Task: estimate the HSE06 result for GaBN2 (P-6m2, no. 187).
Answer: computed band gap 2.52 eV